We ran DD-r2SCAN on interstitial Rh in 4H-SiC (space group P63mc) (net spin 2 μB at charge +1 and 1 μB at charge 0, in a metastable form at charge +1) and found that its transition level above valence band (+1/0) is 0.99 eV and its transition level below conduction band (+1/0) is 2.52 eV. We ran DD-r2SCAN on tantalum incorporated on the hafnium sublattice in HfO$_2$ (space group Pca2$_1$) (energetically preferred configuration in each charge state) (remark: not checked against measurements) and found that its transition level above valence band (+1/0) is 5.05 eV, its pressure coefficient of the transition level's height above the valence band (+1/0) is 12 meV/GPa and its pressure coefficient of the transition level's depth below the conduction band (+1/0) is -1 meV/GPa.